Simulation summary

With r2SCAN+rVV10, we obtain for H2 adsorbed on a full inhibitor layer of butanal (bound by butanal → C4H7O* + ½ H2; 3.8 per nm²) on clean Ru(0001) surface (1.57 nm² of surface per supercell) (remark: includes a rearrangement of the surface; the adsorbed molecule has a nearly broken bond) a d<sub>min</sub>(H_molecule–Ru_surface) of 1.71 angstrom, a largest adsorption-induced H–H bond stretch in the molecule of 22 % and a Q<sub>Bader</sub>(adsorbate) of -0.04 e.